First-principles data

Q: What does PBE+D3(BJ) give for the (10-10) face of 4H-carborundum (d<sub>slab</sub> = 10.7 Å, hydrogen termination)?
A: The CBM depth below vacuum is 2.44 eV.

Task: estimate the optB86b-vdW result for an atomically thin sheet of β-gallium monosulfide in P6<sub>3</sub>/mmc (1-layer-thick film).
Answer: CBM depth below vacuum 3.91 eV

Task: estimate the PBEsol result for an atomically thin sheet of zirconium tin sulfide (ZrSnS<sub>4</sub>) in P2/m (3 layers thick).
Answer: CBM depth below vacuum 6.47 eV

Q: What does PBE give for the (11-20) face of Ga<sub>2</sub>AlP<sub>2</sub>Sb in P3m1 (thickness t = 8.1 Å)?
A: The CBM depth below vacuum is 4.06 eV.

Task: estimate the PBE result for the (10-10) face of tin lead sulfide (Sn<sub>2</sub>PbS<sub>3</sub>) in P-3m1 (thickness t = 14.5 Å).
Answer: CBM depth below vacuum 4.06 eV

Task: estimate the PW91 result for the (10-10) face of ordered Cd<sub>0.5</sub>Zn<sub>0.5</sub>S in P6<sub>3</sub>mc (thickness t = 3.5 Å).
Answer: CBM depth below vacuum 3.73 eV

Task: estimate the PBE+D3 result for the (1 1 1) face of Cs<sub>2</sub>SnI<sub>6</sub> (dicesium tin hexaiodide) in Fm-3m (thickness t = 20.9 Å).
Answer: CBM depth below vacuum 5.39 eV

Q: What does r²SCAN give for the (1 1 0) face of Ge<sub>2</sub>N<sub>2</sub>O in Cmc2<sub>1</sub> (thickness t = 9.8 Å)?
A: The CBM depth below vacuum is 4.30 eV.